{"compound": "decomposition of adsorbed MoO(C6H6) to adsorbed MoO and adsorbed C6H6 on the Mo(321) surface", "method": "harmonic transition-state theory on r²SCAN+rVV10//rev-vdW-DF2", "remark": "the same calculation in rev-vdW-DF2 missed its lab check on barriers; an adsorbate's ring lies on the surface, and has nearly left its metal; no saddle was found on the path", "log10 of the forward rate coefficient in s⁻¹ at 200 °C": 8.7, "log10 of the forward rate coefficient in s⁻¹ at 300 °C": 9.7, "log10 of the forward rate coefficient in s⁻¹ at 400 °C": 10.3}
{"compound": "cubic Y2O3", "space_group": "Ia-3, No. 206", "system": "substitutional Cu impurity at the Y site, charge +1, spin 1/2, on the Y site with 6 O at a mean 2.28 Å, about C1 symmetry, nucleus: O with 4 Y at 2.28 to 2.37 Å, 2.7 Å from the atom with the most spin", "method": "HSE", "p-projected spin magnetization within the atom's PAW sphere [electrons]": 0.097}
{"compound": "pyridine adsorbed on fluorinated anatase TiO2(001), with 4.7 terminal F per nm²", "system": "coverage 0.78 per nm², intact", "method": "ωB97M-V//r²SCAN+rVV10", "remark": "not checked against measurements; the real surface's reconstruction is left out", "E_ad (negative values indicate attraction to the surface) [eV]": -1.44}
{"compound": "zinc-blende SiC", "system": "substitutional Mn impurity at the Si site, 3C polytype, charge +1, spin 1, about Td symmetry, nucleus: C with 4 Si at 1.88 to 1.89 Å, 4.75 Å from the atom with the most spin, mean of 12 alike", "method": "PBEsol on HSE06 geometries", "remark": "may be spin-contaminated", "A_iso(¹³C) [MHz]": 0.59, "¹³C anisotropic hyperfine parameter b (A∥ = a + 2b) [MHz]": -0.12, "spin density integrated over the atom's Voronoi cell [electrons]": -0.003}
{"compound": "cleavage of iodine from surface-bound MoOI, with MoO and I both staying adsorbed, on Mo5Si3(110) terminated by silicon", "method": "RPBE//rev-vdW-DF2", "reaction barrier measured from the adsorbed reactant [eV]": 1.18}
{"compound": "amorphous In-Zn mixed oxide with a molar In-to-Zn ratio of 1:5", "system": "Zn atom (bonded to 4 O at 1.95 to 2.06 Å), undefected host, quenched structure no. 6", "method": "r²SCAN with semicore states", "remark": "such values missed their lab check; a learned potential made the glass", "zinc-67 quadrupolar coupling C_Q [MHz]": 23.2}
{"compound": "reaction Cu(CH3CH(CH2)CH3)* + H* → Cu* + CH3CH(CH3)CH3* on Al/Cu-terminated η2-CuAl(001) (axes b < c < a)", "method": "harmonic transition-state theory on RPBE//rev-vdW-DF2", "300 °C reverse rate constant per site at unit coverages, log10(k/s⁻¹)": 3.4}
{"compound": "baddeleyite (ZrO2)", "system": "La-vacancy pair (La_Zr–V_O), charge 0, spin 1/2, on the O site with 3 Zr at a mean 2.09 Å, about C1 symmetry, nucleus: Zr with 7 O at 2.04 to 2.29 Å, 3.46 Å from the atom with the most spin", "method": "HSE", "remark": "not checked against measurements", "quadrupole interaction constant eQV_zz/h for zirconium-91 [MHz]": -22.3, "nuclear quadrupole coupling asymmetry η": 0.81}
{"compound": "one additional O atom incorporated in an amorphous Ir45Ta55 matrix", "system": "averaged over models, preferred site half filled, in equilibrium with ³O2 as an ideal gas", "method": "r²SCAN", "remark": "not checked against measurements; the glass itself settled at a site, which makes this unsure; a most stable site has a host atom moved to another place, and a lower one may have been missed; a site's energy may be too low, if the glass itself settled; a learned potential made the glass", "gas pressure at 25 °C as log₁₀(p/bar)": -118.4, "gas pressure at 100 °C as log₁₀(p/bar)": -92.7, "gas pressure at 400 °C as log₁₀(p/bar)": -47.2}
{"compound": "SiGeSeTe monolayer of the SnS structure type whose top side carries Si and Se and whose bottom side carries Ge and Te", "system": "lowest-energy configuration from a 2 × 2 cell search at the polar-phase lattice constants, P1", "method": "r²SCAN+rVV10", "remark": "not checked against measurements; only roughly relaxed, and may have returned to the polar or another known form", "magnitude of the electrostatic potential step across it [V]": 0.48, "vertical centre-to-centre distance between the highest and lowest atoms [angstrom]": 3.76}
{"compound": "gaseous TaF4(NiPr2)⁻", "system": "doublet, anion of: (diisopropylamido)tetrafluorotantalum", "method": "ωB97X-D3(BJ)", "shortest Ta–F bond length (central atom to ligand) [angstrom]": 1.928, "longest center-to-ligand Ta–F distance [angstrom]": 2.006, "r(Ta-N) [angstrom]": 2.004, "smallest F–Ta–F valence angle [°]": 87, "∠(F–Ta–F)_max [°]": 169, "smallest F–Ta–N valence angle [°]": 89}
{"compound": "Ge–Si bond cleavage in GeH3-SiH3 (SiGe cluster model) by OH⁻ and N(CH3)4⁺ in aqueous solution", "system": "direct mechanism with no adduct intermediate, 3 additional explicit waters, preformed etchant complex at 1 mol/L", "method": "ωB97M-V/C-PCM//B3LYP-D4", "remark": "this method missed its lab check; the change with temperature is unreliable; ωB97M-V's barriers for Ge and SiGe are far above those from measured etch rates", "log10 of the pseudo-first-order Eyring rate constant per bond in s⁻¹ at 80 °C and 1 mol/L preassociated etchant": -3.4}
{"compound": "amorphous InGaZnO4 slab bearing 6.9 OH per square nanometer of surface", "system": "loss peak (mostly the antisymmetric deformation of CH3 bonded to C) in the infrared difference spectrum (after less before, reacting groups only, field normal to the surface, 20 cm-1 line width) of the step O-H* + O-ZnEt* → (O)2Zn* + C2H6 (earlier: ZnEt2 binds at O-H and loses Et as C2H6), slab model with a cell area of 1.2 nm²", "method": "r²SCAN+rVV10", "remark": "not checked against measurements; one small patch, and a learned potential made the glass; the product may have lower forms", "equivalent single-line IR intensity of the bleach (peak-height basis, per cell) [km/mol]": 1.5}
{"compound": "a free-standing (101) film of 5 cation layers cut from tetragonal (P42/nmc) HfO2", "system": "indexed on a 3.6 × 3.6 × 5.2 Å cell, with 3 HCl taken up on each face per 45 Å² cell", "method": "r²SCAN+rVV10", "remark": "not checked against measurements; the bare film is only metastable; it may have no barrier to the lower form; some molecules are loosely bound and turn easily; sensitive to the arrangement of H; only metastable", "IE shift vs. bare film (from bulk E_v, avg. of both faces) [eV]": 0.84}
{"compound": "GaSb (F-43m) with a substitutional silicon concentration of 1.1×10²¹ cm⁻³ (6.25% of the antimony sublattice)", "system": "neutral dopants in a periodic supercell, lattice constants fixed at the undoped r2SCAN+rVV10 values, without SOC", "method": "TASK on r²SCAN geometries", "remark": "not checked against measurements", "impurity scattering potential for holes (rms matrix element times cell volume) at q = 0.73 Å⁻¹ and 0.32 eV from the valence band edge [eV Å³]": 19}
{"compound": "scission of the Si-N bond of Si(NH2)3-NH2 (a Si3N4 model cluster) by OH⁻ in aqueous solution", "system": "6 additional explicit water molecules, 1 M etchant, associative mechanism", "method": "PBE0-D3(BJ)/SMD//B3LYP-D4", "remark": "this method missed its lab check; ωB97M-V's Si-N barriers are far below those from measured etch rates", "Gibbs free energy of activation ΔG‡ at 25 °C for the greatest climb from the reactants or any previously reached minimum [kJ/mol]": 50.7, "common logarithm of the transition-state theory (TST) rate per bond per second in 1 molar etchant at 25 °C": 3.9}
{"compound": "beta-Si3N4", "system": "C-Hf pair (C_Si–Hf_Si), charge -1, spin 1/2, about Cs symmetry, nucleus: Si with 4 N at 1.73 to 1.78 Å, 2.89 Å from the atom with the most spin, mean of 2 alike", "method": "r²SCAN on HSE06 geometries", "remark": "the isotropic part lacks core polarization", "²⁹Si a_iso [MHz]": -46.3, "anisotropic ²⁹Si hyperfine constant b (A∥ = a + 2b) [MHz]": -3.33}
{"compound": "zinc-blende InP", "system": "interstitial C atom, defect conc. 1E20/cm³, zero charge, 2 unpaired e⁻", "method": "PBEsol (partly with r²SCAN force constants) + T-matrix and Boltzmann transport", "remark": "the same calculation in r2SCAN missed its lab check; leaves out scattering by the defect's spin or reorientation", "phonon thermal conductivity at room temperature with mean free paths limited to 20 nm by boundary scattering [W/m-K]": 3.52, "phonon thermal conductivity at room temperature with mean free paths limited to 100 nm by boundary scattering [W/m-K]": 7.00, "phonon thermal conductivity at room temperature with mean free paths limited to 1000 nm by boundary scattering [W/m-K]": 11.9}
{"compound": "reaction CH3CH2I* → C2H5* + I* on Ru(0001) precovered with 1.3 DMBD per nm²", "system": "1.59 nm² cell, dmbd: 2,3-dimethylbutadiene", "method": "RPBE//rev-vdW-DF2", "remark": "not checked against measurements", "reaction energy for separately adsorbed reactants and products [eV]": -1.15}
{"compound": "amorphous oxide with a metal composition of In:Ga:Zn = 3:1:1", "system": "Zn atom (neighbours O at 1.89, 1.95, 2.02 and 2.06 Å; nearest metal In at 3.03 Å; 2.35 Å from the defect) at interstitial H (charge +1; as a hydroxyl; nearest metals Zn at 2.4 Å, Zn at 2.4 Å, In at 2.7 Å, In at 2.9 Å and Ga at 3.0 Å)", "method": "HSE06 on r²SCAN geometries", "remark": "such values missed their lab check; a learned potential made the glass", "zinc-67 quadrupolar coupling C_Q [MHz]": 31.5, "asymmetry parameter of the nuclear quadrupole interaction": 0.10}
{"compound": "α-Al2O3", "space_group": "R-3c", "system": "Co on Al's site, net spin 0 μB at charge 0 and 1 μB at charge -1, in a metastable form at charge -1", "method": "DD-r²SCAN", "remark": "a lower electronic state was found; such values missed their lab check", "Franck–Condon energy E_FC in final charge state 0, from the ground-state geometry of initial charge state -1 [eV]": 1.68, "Huang–Rhys S of the final charge state 0 after a vertical transition at the geometry of charge state -1": 23, "effective phonon frequency ħΩ for charge state 0 in the 0/-1 configuration coordinate diagram [meV]": 67, "Franck–Condon energy E_FC in final charge state -1, from the ground-state geometry of initial charge state 0 [eV]": 1.71, "Huang–Rhys S of the final charge state -1 after a vertical transition at the geometry of charge state 0": 25, "effective phonon frequency ħΩ for charge state -1 in the 0/-1 configuration coordinate diagram [meV]": 62}
{"compound": "stibnite Sb2S3", "system": "substitutional Au impurity at the Sb site, Wyckoff 4c, CN = 6 (S), d_avg = 2.84 Å", "method": "r²SCAN+rVV10 with HSE06 band edges", "remark": "spin-orbit coupling matters here, and is left out; less sure for a partly filled d or f shell; a charge may not be stable", "charge-state transition level (+2/0) referenced to the VBM [eV]": 0.26, "charge-state transition level (+2/0) under the CBM [eV]": 1.57}
{"compound": "Si0.5Ge0.5(100)-(2×1), with one H on each dimer atom", "system": "etch step H2O2(g) → H2O (near the surface, with no covalent bond to it) + O (on the site's neighbour Ge and a further Ge), with the surface's Ge-Ge parted (the first reaction of H2O2 near the Si-Ge back bond of (*Ge)(*GeH)(*Si)SiH), near the site: one Ge that starts bonded to Si at 2.40, Ge at 2.43, Ge at 2.45 and Ge at 2.45 Å, 1.22 nm² cell", "method": "RPBE//r²SCAN+rVV10", "remark": "r2SCAN+rVV10 missed its lab check on barriers; another bond may react more easily; one random arrangement of the alloy", "activation barrier relative to the adsorbed reactants [eV]": 0.72, "energy of the transition state with respect to the infinitely separated reactants [eV]": 0.81, "largest energy rise from any state to a later one on the reaction profile (overall barrier) [eV]": 0.81}
{"compound": "amorphous In-Zn oxide (In:Zn = 5:1)", "system": "O atom (bonded to 4 In; 2.83 Å from the defect) at interstitial H (charge -1; as H on metal; nearest metals In at 1.9 Å, In at 2.0 Å, Zn at 2.7 Å, In at 2.9 Å and In at 3.5 Å)", "method": "LAK on r²SCAN geometries", "remark": "such values missed their lab check; a learned potential made the glass; usually not the lowest form at this charge; includes a lasting rearrangement of the glass", "NQCC C_Q for ¹⁷O [MHz]": 2.99}
{"compound": "MgZnO2", "space_group": "Pmc21", "system": "interstitial Ni, an ordered alloy", "method": "r²SCAN with HSE06 band edges", "remark": "a lower state may be missing; less sure for a partly filled d or f shell; an unsure finite-size correction; the host's gap may be too narrow", "charge-state transition level (+2/+1) referenced to the VBM [eV]": 2.43, "charge-state transition level (+2/+1) under the CBM [eV]": 1.44}
{"compound": "a free-standing (100) film of 6 cation layers cut from cubic (fluorite, Fm-3m) CeO2", "system": "with 1 × (O added as a peroxide) on each face per 29 Å² cell", "method": "r²SCAN+rVV10", "remark": "not checked against measurements; rough", "singlet-to-triplet excitation energy [eV]": 1.8}
{"compound": "third transition state for cleavage of the Si–Ge bond in the SiGe cluster model Si(OH)3-Ge(SiH3)3 by OH⁻ in aqueous solution", "system": "3 further explicit waters, etchant at 1 mol/L, associative path; at this point: H transfer", "method": "ωB97M-V/SMD//B3LYP-D4", "intrinsic atomic orbital partial charge on the central silicon atom [e]": 1.91, "partial charge on the leaving germanium from intrinsic atomic orbital analysis [e]": -0.42}
{"compound": "Cu", "space_group": "Fm-3m", "system": "solute Pt on the (111) surface, unreconstructed, with the A step (close-packed, with a square microfacet), on the vicinal (557) surface with terraces 12.4 Å wide, one Pt per 7.6 Å of step, with Pt as an adatom on the terrace, in an fcc hollow", "method": "GGA-PBEsol", "remark": "converged only to about 0.04 eV", "work-function shift Δφ with respect to the clean surface [eV]": -0.10}
{"compound": "thermal ALD of CoSi from sequential [Co(iPr-amd)2] and then SiH2I2 pulses on mixed Co/Si-terminated CoSi(100)", "system": "doses: 10 Pa for 2 s then 100 Pa for 10 s, with 5 s purges, iPr-amd: N,N'-diisopropylacetamidinate", "method": "a mean-field microkinetic model on rev-vdW-DF2 (worse than guessing on published processes)", "remark": "this model missed its lab check; growth from the precursor alone may be false; the precursor already loosens a ligand as it lands; the model has no sink for the precursor's carbon, so any that stays limits growth; some by-products' volatility is assumed; by-products leave only because the model's crowding weakens their binding; unlimited, CVD-like growth from an endless supply of gas, off the film's composition, with solid C favoured", "net Co GPC at 400 °C [atoms/nm²]": 1.4, "net Si GPC at 400 °C [atoms/nm²]": 2.9}
{"compound": "w-AlN", "system": "Ga-N pair (Ga_Al–N_i), charge -3, C1 but nearly Cs symmetry, local vibrational mode: the only one found about its light atoms, mainly a stretch of Al-N", "method": "HSE06 at r²SCAN's lattice", "harmonic vibrational wavenumber [1/cm]": 963}
{"compound": "ZrHfO4", "space_group": "P-1, No. 2", "system": "substitutional Zn impurity at the Hf site, atomically ordered alloy", "method": "r²SCAN with HSE06 band edges", "remark": "a further charge may be stable", "max. stable charge state q [e]": 0.00, "lower end of the stable charge-state range [e]": -2}
{"compound": "amorphous Ga-Zn mixed oxide with a molar Ga-to-Zn ratio of 1:1", "system": "Zn atom (bonded to 4 O; 2.95 Å from the defect) at an O vacancy (charge +2; the missing O was bonded to 2 Ga and 1 Zn; nearest metals Zn at 2.5 Å, Ga at 2.9 Å, Ga at 2.9 Å, Zn at 2.9 Å and Ga at 3.1 Å)", "method": "r²SCAN", "remark": "not checked against measurements; a learned potential made the glass; includes a lasting rearrangement of the glass; without the cell's charged background, about 0.2 eV higher per unit of positive charge; with the core hole its sign may differ", "initial-state zinc 1s core-electron binding energy minus its mean value in the film without defects [eV]": -0.17, "initial-state Zn 1s core-level shift (CLS) from the same atom's binding energy in the pristine structure [eV]": 0.18}